Calculated properties

Formula	Symmetry	Method	Result
CuAu-ordered AsGa2Sb	P-4m2, No. 115	optB88-vdW	lowest optical phonon at the zone centre (negative if imaginary) 73.00 cm⁻¹
orthorhombic In2N4ScY	Fmmm, No. 69	PET-OMat-S (machine-learned potential)	transverse speed of sound in a polycrystal 3.703 km/s; elastic Debye temperature 519.3 K